Simulation summary

Within RPBE//rev-vdW-DF2, *SiH3I → *SiH3 + *I over Mo(321) (remark: it probably has a faster way to split; no saddle, as the path falls straight to the products; a reactant or product has no intact minimum) is found to have a maximum energy along the proposed reaction path, relative to the gas-phase reactant of -1.29 eV.